Q: What does DFT (r2SCAN) give for intermetallic Au4Ga3Bi3 [No. 156] (cell parameters taken from Au4Ga3Sb3)?
A: The B_0 is 106 GPa.

Task: estimate the PET-OMat-S (machine-learned potential) result for CrPtPd6 [P4/mmm].
Answer: B_0 104 GPa

Task: estimate the PET-OMat-S (machine-learned potential) result for CoAu3 [Pm-3m] (on the lattice of CoPt3).
Answer: B_0 242 GPa

Task: estimate the MACE-MPA-0 (machine-learned potential) result for AgMgPS2O2 [No. 5].
Answer: B_0 31 GPa

Q: What does hybrid DFT (HSE06) give for intermetallic Ru2CoAl4 [No. 166]?
A: The B_0 is 172 GPa.

Task: estimate the PET-OMat-S (machine-learned potential) result for Fe2NiB3 (iron nickel boride) [No. 155] (cell parameters taken from Fe2RuB3).
Answer: B_0 176 GPa

Q: What does optPBE-vdW give for Mg2SnTe4 (magnesium tin telluride) [No. 121]?
A: The B_0 is 21 GPa.

Q: What does DFT (r2SCAN) give for La2InTe (lanthanum indium telluride) [No. 166]?
A: The B_0 is 49 GPa.

Task: estimate the SevenNet-l3i5 (machine-learned potential) result for KRuBi2O6 [R3].
Answer: B_0 66 GPa

Task: estimate the DFT-PBEsol result for intermetallic ZrPdAuTl [No. 216].
Answer: B_0 146 GPa

Q: What does PET-OMat-S (machine-learned potential) give for intermetallic MgMnRu4Ga2 [No. 123]?
A: The B_0 is 187 GPa.

Q: What does DFT (r2SCAN) give for GaSb (gallium antimonide) [No. 205]?
A: The B_0 is 52 GPa.
Experimentally, GaSb (zincblende, F-43m) has a bulk modulus of 57 GPa.

Q: What does hybrid DFT (HSE06) give for K5AgO2Se [P4/mmm]?
A: The B_0 is 25 GPa.

Task: estimate the PET-OMat-S (machine-learned potential) result for Sr3SnH2 (strontium tin hydride) [No. 63].
Answer: B_0 29 GPa

Q: What does DFT-PBEsol give for La6C2BiSb [No. 225]?
A: The B_0 is 68 GPa.

Task: estimate the PET-OMat-S (machine-learned potential) result for intermetallic Mg3Pt3Cu2 [No. 71].
Answer: B_0 123 GPa

Task: estimate the hybrid DFT (HSE06) result for Ga2RuIr [Fm-3m].
Answer: B_0 244 GPa

Q: What does r²SCAN+D3(BJ) give for COSe [No. 160]?
A: The B_0 is 7 GPa.

Task: estimate the PBEsol+D3 result for CsNa2Sb (cesium sodium antimonide) [No. 225].
Answer: B_0 20 GPa

Task: estimate the PET-OMAD-S (machine-learned potential) result for HfTa3Si2C6 [No. 156].
Answer: B_0 199 GPa

Q: What does hybrid DFT (HSE06) give for intermetallic ZrNiGa [No. 194]?
A: The B_0 is 143 GPa.

Task: estimate the PET-OMat-S (machine-learned potential) result for intermetallic Fe3PtCo4 [No. 123].
Answer: B_0 190 GPa

Task: estimate the PET-OMat-S (machine-learned potential) result for intermetallic MgMnRu2 [No. 166].
Answer: B_0 181 GPa

Q: What does PET-MAD-S 1.6 (machine-learned potential) give for intermetallic TiNbRh6Ga4 [No. 65]?
A: The B_0 is 187 GPa.